Simulation summary

According to PBEsol, cubic Ni7V (space group Fm-3m, cubic) has an average volume per atom of 10.6 Å^3/atom.